Tb₃CoNi (C2/m)
functional: r2SCAN
density: 8.80 g/cm³
energy above competing phases: 31 meV/atom
states at Fermi level: 0.64 per eV per atom

FeCo₂ (P4/mmm)
functional: r2SCAN
density: 8.54 g/cm³
energy above competing phases: 11 meV/atom
cohesive energy: 4.84 eV/atom
states at Fermi level: 0.72 per eV per atom

Bi₂CdO₅ (Pbca)
functional: HSE06
computed band gap: 1.44 eV

strontium fluoroberyllate (P2₁/c)
functional: derived from diffusion Monte Carlo on cohesion (with LDA's fixed nodes) and from the RPA on formation and cohesion (on r²SCAN's orbitals)
shortfall of the RPA's cohesive energy: 0.28 eV per atom